Crystal  Case  Theory  Bond-averaged d(Sn–host) for Sn in the surface atomic layer [Å]  Bond length averaged over all bonds from a second-atomic-layer Sn atom to the host lattice [Å]  Average tin–host bond length (tin in the third atomic layer) [Å]  Average Sn bond length to host neighbours, 4th atomic layer [Å]  d_avg of the Sn–host bonds with Sn in atomic layer 6 [Å]
clean AlSb(110)  neutral Sn atom on Al's site, 1.61 nm² cell  r2SCAN+rVV10  2.84  2.83  2.82  2.81  2.85